Computed values

AgPO3 [No. 14] | r2SCAN | first-order pressure coefficient of the electronic gap: -23.5 meV/GPa | theoretical dE_g/d ln V: 0.55 eV | theoretical aV (lowest direct gap): 0.89 eV | K: 23.4 GPa
MgNiF5 [P21/c] | r2SCAN+U | first-order pressure coefficient of the electronic gap: 10.5 meV/GPa | theoretical dE_g/d ln V: -0.72 eV | theoretical aV (lowest direct gap): -0.71 eV | d ln M/d ln V: 0.38 | K: 68.4 GPa
Fe2ScSnO6 [No. 1] | r2SCAN+U | first-order pressure coefficient of the electronic gap: -12.0 meV/GPa | theoretical dE_g/d ln V: 2.23 eV | theoretical aV (lowest direct gap): 1.83 eV | d ln M/d ln V: 0.13 | K: 185 GPa
La3SbO3 [No. 12] | r2SCAN | first-order pressure coefficient of the electronic gap: 5.3 meV/GPa | theoretical dE_g/d ln V: -0.45 eV | theoretical aV (lowest direct gap): -0.85 eV | K: 84.8 GPa
BaAgCrSe3 [No. 11] | r2SCAN | first-order pressure coefficient of the electronic gap: 23.4 meV/GPa | theoretical dE_g/d ln V: -1.18 eV | theoretical aV (lowest direct gap): -1.18 eV | d ln M/d ln V: 0.37 | K: 50.5 GPa
BaAgInTe3 [No. 11] | r2SCAN+rVV10 | first-order pressure coefficient of the electronic gap: -5.6 meV/GPa | theoretical dE_g/d ln V: 0.19 eV | K: 33.7 GPa
Cu2Au2Se7 [No. 2] | r2SCAN+rVV10 | first-order pressure coefficient of the electronic gap: -52.2 meV/GPa | theoretical dE_g/d ln V: 0.99 eV | theoretical aV (lowest direct gap): 2.35 eV | K: 18.9 GPa
C10H8CoN6O4S2 [No. 2] | r2SCAN+rVV10 | first-order pressure coefficient of the electronic gap: -31.1 meV/GPa | theoretical dE_g/d ln V: 0.59 eV | theoretical aV (lowest direct gap): 0.38 eV | d ln M/d ln V: -0.03 | K: 18.9 GPa